pyrite-type platinum pernitride by DFT-r2SCAN -> λ (r2SCAN, 0.1 holes/atom) 0.42, r2SCAN ωln for hole doping of 0.1 per atom 58.4 meV, Tc (anisotropic, r2SCAN, 0.1 holes/atom) 3.5 K, r2SCAN superconducting transition temperature at a doping of 0.1 holes per atom 3.0 K
Cu2HgSiTe3Se (Cm) by DFT-r2SCAN -> λ (r2SCAN, 0.1 holes/atom) 0.36, r2SCAN ωln for hole doping of 0.1 per atom 8.9 meV, Tc (anisotropic, r2SCAN, 0.1 holes/atom) 0.2 K, r2SCAN superconducting transition temperature at a doping of 0.1 holes per atom 0.2 K
antimony selenide (Pnma, #62) by DFT-r2SCAN (remark: the doped crystal may be unstable) -> λ (r2SCAN, 0.1 holes/atom) 1.02, r2SCAN ωln for hole doping of 0.1 per atom 6.7 meV, Tc (anisotropic, r2SCAN, 0.1 holes/atom) 6.3 K, r2SCAN superconducting transition temperature at a doping of 0.1 holes per atom 5.8 K
BiSbTe3 (P2/m, #10) by DFT-r2SCAN -> λ (r2SCAN, 0.1 holes/atom) 0.68, r2SCAN ωln for hole doping of 0.1 per atom 6.4 meV, Tc (anisotropic, r2SCAN, 0.1 holes/atom) 2.4 K, r2SCAN superconducting transition temperature at a doping of 0.1 holes per atom 2.2 K